Calculated properties

Crystal & Space group & Case & Functional & Remark & Result \\
\hline
amorphous In-Ga-Zn oxide (In:Ga:Zn = 2:3:1) & - & Ga atom (bonded to 5 O; to 4 O without the defect; 3.73 Å from the defect) at interstitial H (charge +1; as a hydroxyl; nearest metals Ga at 2.5 Å, Ga at 2.6 Å, Ga at 2.6 Å, Zn at 2.7 Å and In at 2.8 Å) & DFT-r2SCAN & not checked against measurements; a learned potential made the glass; without the cell's charged background, about 0.2 eV higher per unit of positive charge; with the core hole its sign may differ & initial-state Ga 1s binding-energy shift (relative to its element's mean in the defect-free film) 0.14 eV; initial-state Ga 1s binding-energy shift (relative to the same atom without the defect) 0.15 eV \\
reaction Zr(CH3CH(CH2)CH3)I3* → Zr(CH3C(CH2)CH3)I3* + H* on Al-terminated D023-ZrAl3(110) & - & - & harmonic transition-state theory on RPBE//rev-vdW-DF2 & the barrier may be too low, as DFT didn't follow the whole path & log10 of the forward rate constant in s⁻¹ (200 °C) 8.5; log10 of the forward rate constant in s⁻¹ (300 °C) 9.3; log10 of the forward rate constant in s⁻¹ (400 °C) 9.9; log10 of the backward rate constant in s⁻¹ (300 °C, per site at unit coverages) 10.2 \\
α-cristobalite SiO2(101) with 4.9 Si-CH3 per nm² & - & band of the umbrella of CH3 bonded to Si (8 modes per cell), in-plane cell area of 1.6 nm² & DFT-PBEsol & such values missed their lab check in r2SCAN+rVV10 & harmonic wavenumber (intensity-weighted mean) 1224 cm-1 \\
elementary step CN_ads → C_ads + N_ads at the Al-terminated NiAl(100) surface & - & - & RPBE//rev-vdW-DF2 & - & activation barrier from the adsorbed reactant 1.62 eV \\
Si–Si cleavage through NH3-assisted water attack on SiH(OH)2-SiH3 (a molecular model of silicon) in aqueous solution & - & 3 additional explicit H₂O, etchant at 1 mol L⁻¹, associative reaction path & ωB97M-V/C-PCM//B3LYP-D4 & this method missed its lab check & Gibbs energy of the reactant complex relative to the separated reactants (25 °C) 16.4 kJ/mol; Gibbs energy of the first intermediate relative to the separated reactants (adduct, 25 °C) 52.6 kJ/mol; Gibbs energy of the second intermediate relative to the separated reactants (adduct, 25 °C) 44.8 kJ/mol; Gibbs energy of the third transition state relative to the separated reactants (Si-Si breaks, 25 °C) 47.2 kJ/mol; Gibbs energy of the third intermediate relative to the separated reactants (with the bond broken and a new group on the center, 25 °C) 16.0 kJ/mol; Gibbs energy of the fourth transition state relative to the separated reactants (H transfer, 25 °C) 22.0 kJ/mol \\
alpha-Al2O3 & - & Ge_Al-Hf_Al pair, charge +1, spin 1/2, about C3 symmetry, nucleus: Al with 6 O at 1.83 to 1.98 Å, 3.4 Å from the atom with the most spin, mean of 3 alike & PBEsol on HSE06 geometries & this charge is never the stable one & quadrupole coupling eQVzz/h of ²⁷Al 2.76 MHz; net spin on the atom (in its Voronoi cell) 0.003 electrons \\
amorphous InGaZnO_x (In/Ga/Zn molar ratio 1/4/1) & - & O atom (bonded to 2 Ga and 1 Zn; 3.21 Å from the defect) at interstitial H (charge -1; as a hydroxyl; nearest metals Ga at 2.4 Å, Ga at 2.5 Å, In at 2.5 Å, Ga at 3.3 Å and Ga at 3.5 Å) & HSE06 on r2SCAN geometries & such values missed their lab check; a learned potential made the glass; the structure isn't a minimum in HSE06; metals trap two of the electrons, and in HSE06 such forms are almost never as stable as charge +1; includes a lasting rearrangement of the glass & quadrupole coupling C_Q of ¹⁷O 3.13 MHz \\
amorphous In-Ga oxide (In:Ga = 3:1) & - & nearest metal to an H on metal at an O vacancy holding two H (charge +2) & LAK ΔSCF on r2SCAN geometries & not checked against measurements; a learned potential made the glass; without the cell's charged background, about 0.2 eV higher per unit of positive charge; some sites include a lasting rearrangement of the glass & core-level Ga 2p binding-energy shift (relative to its element's mean in the defect-free film, mean over 5 sites where that is Ga) 0.18 eV; core-level Ga 2p binding-energy shift (relative to its element's mean in the defect-free film, lowest of 5 sites where that is Ga) -0.18 eV; core-level Ga 2p binding-energy shift (relative to its element's mean in the defect-free film, highest of 5 sites where that is Ga) 0.53 eV \\
non-crystalline In-Ga oxide of metal composition In:Ga = 1:5 & - & O atom (bonded to 3 Ga; 3.91 Å from the defect) at interstitial H (charge -1; as H on metal; nearest metals Ga at 1.5 Å, In at 2.5 Å, Ga at 2.8 Å, Ga at 2.9 Å and Ga at 3.2 Å) & DFT-r2SCAN & not checked against measurements; a learned potential made the glass; usually not the lowest form at this charge; without the cell's charged background, about 0.2 eV higher per unit of positive charge; with the core hole its sign may differ & initial-state O 1s binding-energy shift (relative to its element's mean in the defect-free film) 0.46 eV; initial-state O 1s binding-energy shift (relative to the same atom without the defect) 0.16 eV \\
thermal ALD of NiSi from sequential Ni(C3H5)(C5H5) and then Si3H8 pulses on mixed Ni/Si-terminated NiSi(010) (b < a < c axis setting) & - & doses: 10 Pa for 2 s then 100 Pa for 10 s, with 5 s purges & a mean-field microkinetic model on RPBE//rev-vdW-DF2 (worse than guessing on published processes) & this model missed its lab check; growth from the precursor alone may be false; the precursor already loosens a ligand as it lands; the model has no sink for the precursor's carbon, so any that stays limits growth; saturation is unsure, as dense layers rebuild the surface; self-limited growth, with solid C favoured & net Ni growth per cycle (200 °C) 1.5 atoms/nm²; net Si growth per cycle (200 °C) 1.6 atoms/nm²; net Ni growth per cycle (300 °C) 2.7 atoms/nm²; net Si growth per cycle (300 °C) 2.8 atoms/nm² \\
InP & F-43m & interstitial beryllium at the 90° Shockley partial with an indium core, Burgers vector 1/6⟨112⟩, line along ⟨110⟩, glide plane (111), core structure: glide set, with the double-period reconstruction, one defect per 16.7 Å of line & HSE06 on r2SCAN geometries & the same calculation in r2SCAN missed its lab check in Si; the clean core has a lower form, which was corrected for; the core shifts or is rebuilt, so it depends on the defects' spacing; includes the potential of a charged line, which depends on the cell & binding energy to the dislocation (positive if they attract, Fermi level 0.82 eV above the valence band) 1.55 eV; binding energy to the dislocation (positive if they attract, Fermi level 1.35 eV above the valence band) 1.55 eV \\
interstitial H near the interface of HfO2 on In-terminated InAs(001) & - & 0.8 Å into the amorphous HfO2 from interface 1, the upper cation-terminated (001) face of InAs against HfO2, bonded to 1 O at charge +1, bonded to 1 Hf + 1 In at charge -1 & HISS & one site in one model; shallow levels aren't counted & stable charge across the gap of InAs 1 e \\